Calculated properties

| crystal | theory | remark | result |
|---|---|---|---|
| Fd-3m Y2Ti2O7(100) on Pbcn BiVO4(010) | r2SCAN+rVV10 | - | work of separation 1.01 J/m2; minimum atom–atom distance between film and substrate 2.12 Å; interface dipole barrier -0.45 eV |
| film of tetragonal GeO2(110) on tetragonal AlGaAs2(100) [zincblende (110)] | r2SCAN+rVV10 | - | work of separation 1.02 J/m2; minimum atom–atom distance between film and substrate 1.80 Å; interface dipole barrier 1.71 eV |
| film of tetragonal Th2N2Te(101) on monoclinic V2O5(001) | r2SCAN+rVV10 | - | work of separation 0.94 J/m2; minimum atom–atom distance between film and substrate 2.44 Å; interface dipole barrier -3.74 eV |
| film of tetragonal ZrAl3(001) on CaF2-type NiSi2(110) | r2SCAN+rVV10 | - | work of separation 2.81 J/m2; minimum atom–atom distance between film and substrate 2.51 Å; work function difference (film minus the substrate) -0.42 eV |
| film of tetragonal Ti5Si4(100) on tetragonal Sn(101) | r2SCAN+rVV10 | - | work of separation 2.36 J/m2; minimum atom–atom distance between film and substrate 2.76 Å; work function difference (film minus the substrate) -0.22 eV |
| film of 3C-Ag(111) on cubic LaPt2(111) | r2SCAN+rVV10 | - | work of separation 2.50 J/m2; minimum atom–atom distance between film and substrate 2.78 Å; work function difference (film minus the substrate) 0.80 eV |
| film of hexagonal PtSb(10-10) on hexagonal AlN(11-20) | r2SCAN+rVV10 | this method failed a lab check: work of separation | work of separation 1.05 J/m2 |
| film of cubic TiW(100) [bcc (100)] on cubic TaN(100) | r2SCAN+rVV10 | - | work of separation 5.45 J/m2; minimum atom–atom distance between film and substrate 2.08 Å; work function difference (film minus the substrate) 0.90 eV |
| film of tetragonal PbTiO3(100) on rhombohedral Bi2GeTe4(0001) | r2SCAN+rVV10 | - | work of separation 0.38 J/m2; minimum atom–atom distance between film and substrate 3.24 Å; interface dipole barrier 0.30 eV |
| film of tetragonal SrTiN2(001) on cubic CaSe(100) | r2SCAN+rVV10 | - | work of separation 0.43 J/m2; minimum atom–atom distance between film and substrate 2.71 Å; interface dipole barrier -0.83 eV |
| film of hexagonal Ti2AlC(0001) on tetragonal Ir3Si(101) | r2SCAN+rVV10 | - | work of separation 6.23 J/m2; minimum atom–atom distance between film and substrate 2.44 Å; work function difference (film minus the substrate) -0.36 eV |
| film of hexagonal WS2(0001) on TiO2(101) [P42/mnm] | r2SCAN+rVV10 | - | work of separation 0.37 J/m2; minimum atom–atom distance between film and substrate 3.00 Å; interface dipole barrier -0.22 eV |